DFT results

We ran DFT-HSE06 on the In<sub>Ga</sub>-V<sub>Ga</sub> associate in alpha-GaN (charge -1, spin 1, about Cs symmetry, nucleus: Ga with 4 N at 1.92 to 1.96 Å, 1.92 Å from the atom with the most spin, mean of 2 alike) (remark: the isotropic part lacks core polarization) and found that its principal ⁶⁹Ga hyperfine value (smallest in size) is -50.2 MHz, its principal ⁶⁹Ga hyperfine value (middle in size) is -51.4 MHz and its principal ⁶⁹Ga hyperfine value (largest in size) is -51.6 MHz.